Task: estimate the PBEsol result for FeCo3B4 (iron cobalt boride) [No. 6] (uniaxially strained by -2.25% along [010], zero transverse strain).
Answer: density of states within about 0.2 eV of the Fermi energy 0.529 states/eV per atom, spin polarisation in the vicinity of the Fermi level -40.47 %, maximum local spin moment 0.812 μ_B, strain energy E_s 6.229 meV/atom and uniaxial tensile stress (negative in compression) -12.06 GPa

Q: What does r²SCAN give for In3AlN2P2 [No. 25]?
A: The density of states within about 0.2 eV of the Fermi energy is 0.064 states/eV per atom.

Task: estimate the HSE06 result for Sr2Pd3CuBi4 [P-4m2] (-2.4% uniaxial strain along [100], other dimensions held).
Answer: density of states within about 0.2 eV of the Fermi energy 0.385 states/eV per atom, strain energy E_s 3.232 meV/atom and uniaxial tensile stress (negative in compression) -2.009 GPa

Q: What does r2SCAN+rVV10 give for PtNiF2 (platinum nickel fluoride) [No. 166]?
A: The density of states within about 0.2 eV of the Fermi energy is 0.505 states/eV per atom, the mean Fermi speed is 3.617 10⁵ m/s, the spin polarisation in the vicinity of the Fermi level is 1.89 % and the maximum local spin moment is 1.694 μ_B.

Q: What does MS0 give for Ga4NAs3 [No. 8] (sheared by +1.5% between the [010] and [100] axes)?
A: The density of states within about 0.2 eV of the Fermi energy is 0.034 states/eV per atom.

Q: What does HSE06 give for YNi2B2 (yttrium nickel boride) [No. 70]?
A: The density of states within about 0.2 eV of the Fermi energy is 0.346 states/eV per atom.

Task: estimate the PBEsol result for BiO2 (bismuth oxide) [No. 136].
Answer: density of states within about 0.2 eV of the Fermi energy 0.380 states/eV per atom, arithmetic mean of the Voigt and Reuss shear moduli 47.83 GPa, VRH Young's modulus 128.2 GPa, total energy with respect to the C2/c structure 52.45 meV/atom and ν_VRH 0.340

Task: estimate the LDA result for Y2AsSb [No. 123].
Answer: density of states within about 0.2 eV of the Fermi energy 0.115 states/eV per atom

Q: What does PBEsol give for the La-Rh-Li compound La4RhLi3 [No. 25] (constrained to the La4RhCu3 lattice)?
A: The density of states within about 0.2 eV of the Fermi energy is 0.992 states/eV per atom, the arithmetic mean of the Voigt and Reuss shear moduli is 5.73 GPa, the VRH Young's modulus is 16.37 GPa, the ν_VRH is 0.428, the polycrystalline longitudinal sound velocity is 2.759 km/s and the polycrystalline transverse sound velocity is 0.979 km/s.

Task: estimate the r²SCAN result for the Cr-Al compound CrAl3 [No. 139] (remark: not the ground state).
Answer: density of states within about 0.2 eV of the Fermi energy 0.315 states/eV per atom, spin polarisation in the vicinity of the Fermi level -15.26 % and maximum local spin moment 2.832 μ_B

Q: What does r²SCAN give for MnBi2FeO6 (manganese bismuth iron oxide) [No. 148]?
A: The density of states within about 0.2 eV of the Fermi energy is 0.232 states/eV per atom, the spin polarisation in the vicinity of the Fermi level is -54.79 % and the maximum local spin moment is 3.600 μ_B.

Q: What does PBEsol give for the Y-Au-Cu compound Y2AuCu [No. 26]?
A: The density of states within about 0.2 eV of the Fermi energy is 0.783 states/eV per atom.

Task: estimate the SCAN result for the Pd-Cu-Ga compound Pd2CuGa [No. 123] ((001) in-plane biaxial strain of +1.6%, no out-of-plane cell relaxation).
Answer: density of states within about 0.2 eV of the Fermi energy 0.190 states/eV per atom and mean Fermi speed 6.260 10⁵ m/s

Task: estimate the PBEsol result for NiAs-type AlAs [No. 194] (-2% biaxial strain parallel to (0001)).
Answer: density of states within about 0.2 eV of the Fermi energy 0.231 states/eV per atom, mean Fermi speed 6.228 10⁵ m/s and average in-plane stress (tensile positive) -3.327 GPa

Q: What does PBEsol give for In2GeTe4 [I-4m2]?
A: The density of states within about 0.2 eV of the Fermi energy is 0.597 states/eV per atom.

Q: What does BEEF-vdW give for BaCu4P2 (barium copper phosphide) [No. 166]?
A: The density of states within about 0.2 eV of the Fermi energy is 0.247 states/eV per atom.

Task: estimate the SG4 result for La2Al2Pb3Ge (lanthanum aluminum lead germanide) [No. 156] (uniaxial [11-20] strain of -0.8%).
Answer: density of states within about 0.2 eV of the Fermi energy 0.543 states/eV per atom

Task: estimate the LAK result for Ta2Nb2VC5 (tantalum niobium vanadium carbide) [No. 160] ((0001) in-plane biaxial strain of +1.5%, no out-of-plane cell relaxation).
Answer: density of states within about 0.2 eV of the Fermi energy 0.369 states/eV per atom

Q: What does PBEsol give for Ag2CuTiSe4 (silver copper titanium selenide) [No. 82]?
A: The density of states within about 0.2 eV of the Fermi energy is 0.757 states/eV per atom.

Q: What does HSE12s give for NiAgIr6 [P4/mmm] (remark: doubtful: the run may have ended in a false, metastable or unconverged electronic or spin state)?
A: The density of states within about 0.2 eV of the Fermi energy is 0.591 states/eV per atom, the spin polarisation in the vicinity of the Fermi level is -28.78 % and the maximum local spin moment is 1.362 μ_B.

Task: estimate the HSE06+D3(BJ) result for TaPCl [No. 8] (+2% biaxial strain parallel to (001)).
Answer: density of states within about 0.2 eV of the Fermi energy 0.153 states/eV per atom

Task: estimate the PBEsol result for the Mn-Fe-Pt-Co compound Mn3Fe3PtCo [No. 99] (-0.75% biaxial strain parallel to (001)) (remark: doubtful).
Answer: density of states within about 0.2 eV of the Fermi energy 1.184 states/eV per atom, spin polarisation in the vicinity of the Fermi level 6.20 %, maximum local spin moment 1.787 μ_B, strain energy E_s 1.384 meV/atom and average in-plane stress (tensile positive) -2.863 GPa

Q: What does PBEsol give for the Co-Ni-Cu-Al compound CoNiCuAl2 [No. 156] (pressurized to 6 GPa)?
A: The density of states within about 0.2 eV of the Fermi energy is 0.549 states/eV per atom.

Task: estimate the BEEF-vdW result for Zr3S3Se2Te [No. 8] (-4.5% biaxial strain parallel to (001)).
Answer: density of states within about 0.2 eV of the Fermi energy 0.186 states/eV per atom

Q: What does PBEsol give for Ca6Cd2N (calcium cadmium nitride) [No. 225] ((111) in-plane biaxial strain of +1%, no out-of-plane cell relaxation)?
A: The density of states within about 0.2 eV of the Fermi energy is 0.837 states/eV per atom, the strain energy E_s is 1.349 meV/atom and the average in-plane stress (tensile positive) is 0.777 GPa.

Q: What does HSE06 give for FeB-type TiB (uniaxial [100] strain of +3%)?
A: The density of states within about 0.2 eV of the Fermi energy is 0.339 states/eV per atom, the strain energy E_s is 12.45 meV/atom and the uniaxial tensile stress (negative in compression) is 12.45 GPa.

Task: estimate the LDA result for the Sr-Zn-Ga-Sn compound Sr2Zn4Ga3Sn [No. 115] (pressurized to 4 GPa).
Answer: density of states within about 0.2 eV of the Fermi energy 0.330 states/eV per atom

Q: What does LDA give for the Ti-Ta-W compound TiTaW4 [No. 216]?
A: The density of states within about 0.2 eV of the Fermi energy is 0.559 states/eV per atom.

Task: estimate the HSE06 result for the Sc-Cr-W compound ScCrW4 [No. 8].
Answer: density of states within about 0.2 eV of the Fermi energy 0.545 states/eV per atom

Q: What does TM give for TaNb2Si2 (tantalum niobium silicide) [No. 127]?
A: The density of states within about 0.2 eV of the Fermi energy is 0.608 states/eV per atom.

Q: What does PBEsol+U+SOC give for Lu4SnSiS2 [No. 119]?
A: The density of states within about 0.2 eV of the Fermi energy is 0.233 states/eV per atom.

Task: estimate the HSE06 result for the Sc-Co-Pb compound Sc5Co4Pb [No. 123] (remark: doubtful: it relaxed to a cell whose proportions differ from the given one's by over 8%).
Answer: density of states within about 0.2 eV of the Fermi energy 0.284 states/eV per atom, spin polarisation in the vicinity of the Fermi level 6.92 % and maximum local spin moment 1.702 μ_B